Calculated properties

CoAg, (11-20) film, about 8 Å thick by DFT-PBEsol → magnetic moment per atom 0.8 μB/atom
α-GeTe [R3m], (11-20) surface, 4.2 Å film by DFT-PBEsol → surface energy σ 0.3 J/m2